DFT results

We ran PBEsol on TiNiGeSi in Pm and found that its enthalpy of formation is -0.46 eV/atom.
When PdAu₂Se in Cmcm is calculated with HSE06 (remark: doubtful: it includes the strain energy of another functional's geometry), the enthalpy of formation is -0.04 eV/atom.
We ran AM05 on V3Mo3RhGa in R-3 (2 + 2 superlattice) (remark: doubtful: it includes the strain energy of another functional's geometry) and found that its enthalpy of formation is -0.19 eV/atom.
When Rb₂Al₂BiAsH₂ in Pc ((2,2) superlattice) is calculated with PET-MAD-S 1.6+D3(BJ) (machine-learned potential), the enthalpy of formation is -0.46 eV/atom.